First-principles data

According to PBEsol, the (110) surface of V2MnFe [P4/mmm] (8.0 Å film) has an E$_{surf}$ of 3.02 J m⁻².